| crystal | symmetry | system | functional | ionization potential [eV] |
|---|---|---|---|---|
| PtCs₂F₄Cl₂ | I4/mmm, no. 139 | (100) slab, film thickness 13.9 Å | MGGAC | 7.43 |
| PbHgO₃ | R3̄, no. 148 | (112̄0) slab, film thickness 5.8 Å | r²SCAN | 7.07 |